Calculated properties

formula & symmetry & case & functional & remark & result \\
\hline
CaCu$_{4}$Al$_{8}$ & I4/mmm & r²SCAN geometry & LAK & - & areal ballistic conductance for transport normal to the (001) plane 0.380 ×10¹⁵ S/m²; areal ballistic conductance for transport normal to the (100) plane 0.367 ×10¹⁵ S/m²; areal ballistic conductance for transport normal to the (110) plane 0.400 ×10¹⁵ S/m²; areal ballistic conductance for transport normal to the (101) plane 0.390 ×10¹⁵ S/m²; areal ballistic conductance for transport normal to the (111) plane 0.403 ×10¹⁵ S/m² \\
Ru(10$\bar{1}$5) with adsorbed CHCHCCH$_{2}$O & - & - & r²SCAN+rVV10//rev-vdW-DF2 & the same calculation in rev-vdW-DF2 missed its lab check & ΔE$_{form}$ with CH$_{4}$, H$_{2}$O and H$_{2}$ gases as the energy reference 3.19 eV \\
amorphous HfO2 with 6.7 OH per nm² & - & reaction OH* + tBuCOOH → O2CtBu* + H2O (tBuCOOH = pivalic acid), 1.19 nm² cell & optB88-vdW//r²SCAN+rVV10 & not checked against measurements; one patch of a glass that a learned potential made; other bonds change too & ΔE, separated reactants → adsorbed products -1.67 eV; overall reaction energy, separated reactants to separated products -0.62 eV; E$_{des}$ of the gaseous product 1.05 eV \\
dissociative attachment (e + GeI → Ge + I⁻, gas phase) & - & - & CCSD(T)//ωB97X-D3(BJ) & not checked against measurements; an atom's spin-orbit lowering may be too small & thermochemical reaction threshold ΔE(0 K) -0.16 eV \\
Mo(NMe2)4 adsorbed on amorphous SiO2 with 4.1 OH per nm² & - & molecular adsorbate, areal density 0.69 nm⁻² & r²SCAN+rVV10 & one small patch, and a learned potential made the glass; the surface is metastable, as it has a lower form; at best metastable, as a reacted form is lower in r2SCAN+rVV10 & E$_{def}$,surf 0.35 eV; adsorbate deformation energy 0.27 eV; ΔE$_{int}$ of the deformed adsorbate and slab -1.99 eV; nonlocal vdW term of the adsorption energy -0.57 eV \\
sinoite (disilicon dinitride oxide) & - & interstitial arsenic (As$_{i}$) diffusion, path: the lowest for long-range travel along one line, charge -1 & r2SCAN & a rival form or path lies close; not checked against measurements & ΔV$_{m}$ (> 0 if the migration barrier rises under compression) 10.5 Å³; slope of migration energy vs. tensile biaxial strain in the (001) plane -157 meV/%; strain derivative of the migration barrier for uniaxial stress along [100] (tensile strain positive) -24 meV/% \\
interface between hcp Os(0001) and bcc Mo(110) & - & stack given from the bottom upwards, 15:14 matched surface cells, coherency strain up to 0.7%, azimuthal misorientation 11° between successive crystals' close-packed rows & PBEsol with spin–orbit coupling + Landauer transport & the same calculation in r2SCAN missed its lab check; an idealized interface & Sharvin-corrected specific resistance 0.940 fΩ m²; mean electron reflection probability for incidence from the lower Os 57.8 %; electron reflection coefficient R (mean), top Mo side incidence 51.2 %; Landauer conductance per unit cross-sectional area 0.5797 ×10¹⁵ S/m² \\
the gas-phase dissociative electron attachment e⁻ + Pt(PF3)3 → Pt(PF3)2⁻ + PF3 & - & - & ωB97M-V//ωB97X-D3(BJ) & not checked against measurements & thermochemical reaction threshold ΔE(0 K) 0.32 eV \\
BN & F-43m & Sb on B's site at the intrinsic stacking fault on (111), charge 0 & r2SCAN & not checked against measurements & E$_{seg}$ at the site nearest the fault plane, negative for binding -0.668 eV; Δγ per 1% of sites (dilute random solution estimate) -12.6 mJ/m² \\
Cl- and NH-capped β-Si$_{3}$N$_{4}$(0001) (6.0 and 6.0 sites/nm², respectively) & - & reaction aniline → NHPh* + H* (by N-H scission, opening one of the surface's Si-N bonds), cell footprint 1.50 nm², gas pressure set to 10 Pa & transition-state theory on optB88-vdW//r²SCAN+rVV10 & r2SCAN+rVV10 missed its lab check on sticking probabilities; a higher saddle may lie on the way; with estimated vibrations & log10 of the surface reaction rate constant relative to the adsorbed state, k in s⁻¹, T = 250 °C -15.6 \\
the gas-phase reaction Sc(Me-amd)Cp2 → Sc(CH3NC(CH2)NCH3)Cp + CpH & - & Me-amd: N,N'-dimethylacetamidinate & rev-vdW-DF2//PBE0-D3(BJ) & not checked against measurements & reaction enthalpy at 298 K 281.5 kJ/mol \\
the aqueous oxidation of the Si-Ge bond of SiH2(OH)-GeH3 (a cluster model of SiGe) by HO2⁻ & - & 3 further explicit waters, etchant at 1 mol/L, multistep oxidation & ωB97M-V/C-PCM//B3LYP-D4 & this method missed its lab check; ωB97M-V's barriers for Ge and SiGe are far above those from measured etch rates & ΔG‡(25 °C, largest rise from reactants or any earlier minimum) 31.1 kJ/mol; decadic logarithm of the Eyring–Polanyi rate per bond in s⁻¹ at 25 °C with etchant at 1 mol dm⁻³ 7.3 \\